DFT results

When CaAl2O(BO3)2 (space group R-3c) is calculated with evGW0 from r2SCAN, the evGW0 direct band gap is 8.72 eV.
When Rb2LiScF6 (space group Fm-3m) is calculated with evGW0 from PBE, the evGW0 direct band gap is 12.47 eV.
We ran evGW0 from r2SCAN on Ba2MgB6O12 (space group R-3m) and found that its evGW0 direct band gap is 9.11 eV.
We ran evGW0 from PBE on Rb3LiBe2F8 (space group P-3m1) and found that its evGW0 direct band gap is 12.35 eV.
When LiCaN (space group Pnma) is calculated with evGW0 from r2SCAN, the evGW0 direct band gap is 2.73 eV.
When tetragonal scheelite BVO is calculated with evGW0 from r2SCAN, the evGW0 direct band gap is 3.88 eV.
When Ca3SiH2 (space group Pnma) is calculated with evGW0 from r2SCAN, the evGW0 direct band gap is 1.32 eV.
We ran evGW0 from PBE on Mg2ZrBr6 (space group P3m1) and found that its evGW0 direct band gap is 1.87 eV.
We ran evGW0 from PBE on Cs2PdH2 (space group I4/mmm) and found that its evGW0 direct band gap is 2.70 eV.
We ran evGW0 from r2SCAN on LiF·2H2O (space group P42/m) and found that its evGW0 direct band gap is 11.05 eV.
When K2PdI2Br4 (space group I4/mmm) is calculated with evGW0 from PBE, the evGW0 direct band gap is 1.07 eV.
When Si5As3H (space group C2/m) is calculated with evGW0 from r2SCAN, the evGW0 direct band gap is 1.91 eV.
We ran evGW0 from PBE on BaCa2Bi2 (space group P-3m1) and found that its evGW0 direct band gap is 1.97 eV.
When quartz-type boron phosphate is calculated with evGW0 from r2SCAN, the evGW0 direct band gap is 11.56 eV.
We ran evGW0 from PBE on CsInH2 (space group Cmcm) and found that its evGW0 direct band gap is 1.89 eV.
We ran evGW0 from r2SCAN on lithium iodate (space group P63) and found that its evGW0 direct band gap is 6.69 eV.